Simulation summary

ReAg2Cl6 [R-3, No. 148], two-dimensional structure, 2 layers
functional: HSE06@PBE
valence band maximum below the vacuum level: 7.21 eV